We ran RPBE on a single Ta adatom on the Al(100) surface (remark: the same calculation in r2SCAN+rVV10 missed its lab check on metal adatoms; the adatom is metastable, as it's lower once it enters or rearranges the surface) and found that its energy change on adsorbing an isolated atom on the surface (negative if bound) is -4.956 eV.
When the etch step (*O)2SiF2 + HF(g) + H2O(g) → (*O)SiF3 + *OH + H2O(g) (HF breaking the Si-O back bond, with H2O as the proton's relay) on α-quartz SiO2(0001) with 9.7 F per nm² (1.44 nm² cell) is calculated with HSE06-D3(BJ)//r2SCAN+rVV10 with a CCSD(T) cluster correction (remark: not checked against measurements), the combined adsorption energy E_ads of both molecules in the pre-reaction complex (negative if favourable) is -0.66 eV and the E(adsorbed products) − E(separated reactants) is -0.43 eV.
When an extra F atom in amorphous Ti35Al15N50 (mean over cells, no tunneling) is calculated with RPBE + harmonic transition-state theory on rescaled r2SCAN geometries and vibrations (remark: not checked against measurements; the glass itself settled at a saddle, which makes this unsure; a cell of the glass isn't fully settled; the settled glass's own saddles weren't calculated, which makes the barrier unsure; a most stable site has a host atom moved to another place, and a lower one may have been missed; for H in metallic glasses such barriers are mostly above the measured ones; a learned potential made the glass; may be off by several orders of magnitude), the diffusion coefficient at 25 °C as log₁₀(D/(m²/s)) is -53.6, the diffusion coefficient at 100 °C as log₁₀(D/(m²/s)) is -44.1 and the diffusion coefficient at 400 °C as log₁₀(D/(m²/s)) is -27.4.
We ran PBEsol ΔSCF on r2SCAN+rVV10 geometries on a C atom (bonded to H, 2 C and Hf; one of 5 alike) of intact adsorbed HfCp(NMe2)3 on bare Cu2O(111) (coverage 0.81 per nm²) (remark: its lab check passed, but had no case like this; another termination may be more stable; the surface is metastable, as it has a lower form; partly dissociated, with a bond stretched by over 18%; less sure, as electrons probably drifted into a level that the hole pulls down) and found that its C 1s binding energy (referenced to the vacuum level of the adsorbate-free surface, calibrated to one measured line) is 290.25 eV.
We ran PBEsol on HSE06 geometries on C on O's site next to Ti on Zr's site in monoclinic ZrO2 (P21/c) (charge -1, spin 1/2, on the O site with 4 Zr at a mean 2.21 Å, about C1 symmetry, nucleus: Ti with 6 O at 1.91 to 2.42 Å and 1 C at 1.99 Å, part of the defect, 1.99 Å from the atom with the most spin) (remark: transition-metal guests' couplings missed their lab check; this charge is never the stable one; much of the isotropic part may be the PAW potential's error; the orbital term is left out, and may be large) and found that its isotropic part of the ⁴⁷Ti hyperfine tensor is 1.84 MHz.
When an In atom (neighbours O at 2.06, 2.06 and 2.17 Å; H at 1.85 and 1.94 Å; nearest metal In at 3.25 Å; 1.75 Å from the defect) at an O vacancy holding two H (charge 0; as two H on metals; the missing O was bonded to 3 In; nearest metals In at 1.8 Å, In at 2.3 Å, In at 2.4 Å, In at 3.1 Å and In at 3.3 Å) in amorphous InZnO_x (In/Zn = 5/1) is calculated with r2SCAN (remark: such values missed their lab check, which had only other elements; a learned potential made the glass), the ¹¹⁵In quadrupolar coupling constant C_Q is 181 MHz and the quadrupolar asymmetry is 0.59.
We ran harmonic transition-state theory on optB88-vdW//rev-vdW-DF2 on BH3* → BH2* + H* on Ir(211) precovered with 14.6 F/nm² (cell cross-section 1.09 nm^2) (remark: the same calculation in rev-vdW-DF2 missed its lab check on clean surfaces' barriers; the layer has a lower arrangement that the search missed; the barrier may be far too high, as the path may not begin at the reactant's lowest pose; the saddle has no imaginary mode on a rigid slab; the layer rearranges into a higher form than its reference, and a lower one may exist; any barrier to entering the layer is left out; the saddle is mainly another motion than the bond's breaking) and found that its base-10 logarithm of the reaction probability per incident gas molecule at 300 °C, if not blocked by the layer is 0.0.
When Os on Ti's site in tetragonal SrTiO3 (I4/mcm) (net spin 2 μB at charge +2 and 3 μB at charge +1) is calculated with HSE06 + one-dimensional multiphonon theory (remark: the carrier changes its orbital on the way; depends on the cell's size; may include a distortion of the host itself; from an extrapolated curve; such values missed their lab check badly, and real capture can be far faster), the direct multiphonon-emission cross section for valence-band hole capture at 300 K, q = +1 is 9.6e-17 cm², the direct multiphonon-emission cross section for valence-band hole capture at 150 K, q = +1 is 1e-16 cm², the direct multiphonon-emission cross section for valence-band hole capture at 450 K, q = +1 is 9.5e-17 cm², the C_p (300 K, direct multiphonon capture, defect charge q = +1 before capture) is 6.3e-10 cm³/s and the thermal activation energy of σ_p near 300 K, hole capture by the defect in charge state +1 is 0.00 eV.